First-principles data

Crystal & Space group & Theory & Result \\
\hline
Ca$_2$LaMn$_3$O$_9$ & Pnma & r²SCAN+U & shortest Mn–O bond length 1.91 Å; shortest Ca–O bond length 2.36 Å; shortest La–O bond length 2.42 Å \\
SrAg$_2$F$_6$ & P2$_1$/m & r2SCAN & shortest Ag–F bond length 2.05 Å; shortest Sr–F bond length 2.39 Å \\
Fe$_2$PuCl$_8$ & C2/m & r²SCAN+U+rVV10 & shortest Fe–Cl bond length 2.17 Å; shortest Pu–Cl bond length 2.64 Å \\
YMg$_4$Au$_5$ & P4/mmm & r2SCAN & shortest Mg–Au bond length 2.84 Å; shortest Y–Au bond length 3.06 Å \\